crystal & symmetry & theory & result \\
\hline
monoclinic UAg$_2$Tl$_2$Te$_4$ & C2/m & r2SCAN+rVV10 & 5f orbital population per U atom (occupied states) 3.0; centre of gravity of the occupied U 5f states with respect to the top of the valence band -0.66 eV; 5s orbital population per Te atom (occupied states) 1.7; centre of gravity of the occupied Te 5s states with respect to the top of the valence band -10.91 eV; 5p orbital population per Te atom (occupied states) 4.4; centre of gravity of the occupied Te 5p states with respect to the top of the valence band -2.31 eV \\
monoclinic Tl$_2$CS$_3$ & C2/c & r2SCAN+rVV10 & nearest-neighbour C–S distance 1.71 Å; nearest-neighbour Tl–S distance 3.06 Å \\
rhombohedral OsIn$_3$Na$_3$O$_8$ & R$\bar{3}$m & DFT (r2SCAN) & heat of formation -1.67 eV per atom \\
Ra2PoF2 & I4/mmm & r2SCAN+rVV10 & V$_{zz}$ at the Ra nucleus 12.6 ×10²¹ V/m²; EFG asymmetry (Ra) 0.00; V$_{zz}$ at the Po nucleus 8.94 ×10²¹ V/m²; EFG asymmetry (Po) 0.00; V$_{zz}$ at the F nucleus 0.014 ×10²¹ V/m²; EFG asymmetry (F) 0.00 \\
tetragonal Co$_2$MgSc$_3$ & P4/mmm & DFT (r2SCAN) & interband ε$_2$ averaged over 800–2500 nm 22 \\
Hf2Ni2Sb & P4/mbm & DFT (r2SCAN) & bare plasma frequency ω$_{pl}$ 3.15 eV; root-mean-square Fermi velocity 4.40 ×10⁵ m/s; resistivity–mean free path product (ρλ) 23.4 ×10⁻¹⁶ Ω m²; lowest Drude plasma frequency 2.40 eV; highest plasma frequency ω$_p$ in any direction 4.26 eV; resistivity–mean free path product along the best axis 13.7 ×10⁻¹⁶ Ω m² \\
monoclinic PaO$_2$HSe & P2$_1$/m & r2SCAN + SOC & spin splitting of the valence band 0.00 meV; valence-band spin-splitting coefficient α 0.00 eV Å; conduction-band spin splitting Δ$_c$ 0.00 meV; CB spin-splitting coefficient α 0.00 eV Å \\
tetragonal Sn$_4$AgRu & I4/mcm & DFT (r2SCAN) & ε′(633 nm) 14; dielectric loss factor ε″ at 633 nm wavelength 26 \\
La2Cu3Ga & Imm2 & DFT (r2SCAN) & N_5d(E$_F$) of La in states/(eV·La atom) 1.09; N_4f(E$_F$) of La in states/(eV·La atom) 0.11; N_3d(E$_F$) of Cu in states/(eV·Cu atom) 0.10; N_4s(E$_F$) of Ga in states/(eV·Ga atom) 0.030; N_4p(E$_F$) of Ga in states/(eV·Ga atom) 0.89 \\
rhombohedral TaZr$_3$N$_4$ & R$\bar{3}$m & DFT (r2SCAN) & elastic stiffness constant C$_{11}$ 484 GPa; elastic stiffness constant C$_{12}$ 161 GPa; elastic stiffness constant C$_{13}$ 202 GPa; elastic stiffness constant C$_{33}$ 450 GPa; elastic stiffness constant C$_{44}$ 202 GPa; elastic stiffness constant C$_{14}$ -56.1 GPa \\
tetragonal SnAu$_2$AgTe$_4$ & I$\bar{4}$2m & r2SCAN+rVV10 & interband imaginary permittivity ε″ at 3 eV 8.5; interband imaginary permittivity ε″ at 5 eV 8.0 \\
monoclinic TaYbO$_4$ & C2/c & DFT (r2SCAN) & V$_{zz}$ at the Ta nucleus -24.9 ×10²¹ V/m²; EFG asymmetry (Ta) 0.22; size of the Ta NMR quadrupolar coupling C$_Q$ 1910 MHz; highest pure quadrupole resonance frequency of tantalum 407 MHz \\
monoclinic GaZn$_8$Ag$_2$ & C2/m & DFT (r2SCAN) & 4d orbital population per Ag atom (occupied states) 9.9; centroid of the occupied Ag 4d PDOS (E$_F$ = 0) -5.60 eV; 3d orbital population per Zn atom (occupied states) 10; centroid of the occupied Zn 3d PDOS (E$_F$ = 0) -7.90 eV; 4s orbital population per Ga atom (occupied states) 1.7; centroid of the occupied Ga 4s PDOS (E$_F$ = 0) -6.63 eV \\
orthorhombic CuPt$_4$Mn$_3$ & Pmmm & DFT (r2SCAN) & density of states at the Fermi energy including spin-orbit interaction 0.24 per eV per atom; E$_{coh}$ with spin-orbit coupling 4.88 eV per atom \\
Ca3Pu2ZrN6 & C2/m & DFT (r2SCAN) & Bader volume averaged over Ca sites 12.2 Å3; Bader volume averaged over Pu sites 16.6 Å3; Bader volume averaged over Zr sites 11.4 Å3; Bader volume averaged over N sites 15.5 Å3 \\
YPdCu & C2/m & DFT (r2SCAN) & V$_{zz}$ at the Cu nucleus 3.65 ×10²¹ V/m²; EFG asymmetry (Cu) 0.26; size of the Cu NMR quadrupolar coupling C$_Q$ 19.4 MHz; highest pure quadrupole resonance frequency of copper 9.83 MHz \\